Q: What does DFT (r2SCAN) give for an O atom (bonded to 2 In and 1 Ga; to 2 In, 1 Ga and 1 Zn without the defect; 1.70 Å from the defect) at interstitial H (charge +1; as a hydroxyl; nearest metals Ga at 2.3 Å, Ga at 2.5 Å, Zn at 2.7 Å, Ga at 3.3 Å and In at 3.3 Å) in amorphous multicomponent oxide with In, Ga and Zn cations in a mole ratio of 2:1:2 (remark: not checked against measurements; a learned potential made the glass; includes a lasting rearrangement of the glass; without the cell's charged background, about 0.2 eV higher per unit of positive charge; with the core hole its sign may differ)?
A: The initial-state O 1s binding-energy shift (relative to its element's mean in the defect-free film) is -0.04 eV and the initial-state O 1s binding-energy shift (relative to the same atom without the defect) is 0.36 eV.